Simulation summary

Formula & Space group & Functional & Heat of formation [eV per atom] \\
\hline
BaCaAl & P6$_3$/mmc & DFT-r2SCAN & -0.07 \\
BaPt(CN)$_4$ & C2/m & r2SCAN+rVV10 & -0.21 \\
CeRhGe & Pnma & DFT-r2SCAN & -0.95 \\
Mn$_2$Cu$_5$Zn & P4/mmm & DFT-r2SCAN & -0.03 \\
K$_2$B$_2$S$_3$O$_{13}$ & R32 & DFT-r2SCAN & -1.85 \\
cesium hexabromoselenate & P-3m1 & r2SCAN+rVV10 & -1.07 \\
ordered SeBr$_{1.5}$Cl$_{0.5}$ & R3 & r2SCAN+D4 & -0.04 \\
KFeOF$_2$ & P4/mmm & DFT-PBE & -2.08 \\
RbTaS3 & Cmc21 & r2SCAN+rVV10 & -1.33 \\
La$_2$Nb$_2$N$_5$Cl & Imm2 & r2SCANh & -1.52 \\
CaEuS$_2$ & P4/mmm & DFT-r2SCAN & -2.44 \\
Ba$_{18}$Dy$_7$Ga$_5$O$_{36}$ & Amm2 & DFT-HSE06 & -2.77 \\